Simulation summary

## the reaction CH3C(CH)OH* → CH2C(CH)OH* + H* on Ru(10-15)
r²SCAN+rVV10//rev-vdW-DF2 results
remark: not checked against measurements
ΔE_rxn (species adsorbed separately): -0.37 eV

## SiH3OC(CH3)(CHC(CH3)(O))* → acac* + SiH3* on Mo(321), acac: acetylacetonate
optB88-vdW//rev-vdW-DF2 results
remark: not checked against measurements; a lower, chelated state may have been missed
ΔE_rxn (species adsorbed separately): -1.38 eV